Calculations on Ca2TiO4 in Pbam (spin polarization neglected) with r2SCAN meta-GGA yield a density of 3.77 g/cm³ and a cohesive energy of 6.23 eV/atom.